First-principles data

* orthorhombic FePt<sub>2</sub>Ge<sub>2</sub> (space group Cmcm): DFT (PBE) magnetic moment 0.52 μB/atom
* orthorhombic ordered W<sub>0.5</sub>Mo<sub>0.5</sub> (space group Cmmm), (010)-plane biaxial strain: -1%: PET-OMat-S (machine-learned potential) lowest q = 0 optical phonon frequency ν<sub>opt</sub> (minus sign if imaginary) 147.4 1/cm
* rock-salt ScS (space group Fm-3m): revPBE near-Fermi-level density of states (DOS, window half-width ≈ 0.2 eV) 0.508 states/eV per atom, average Fermi velocity 7.545 10⁵ m/s
* monoclinic TaNb<sub>2</sub>C<sub>3</sub> (space group Cm): r2SCAN meta-GGA ρ 9.625 g/cm3, mean nearest-neighbour (NN) spacing 2.261 Å, lattice parameter a 7.801 Å, unit-cell edge length b 3.055 Å, cell parameter along the c axis 6.020 Å, cell angle beta (conventional cell) 104.4 °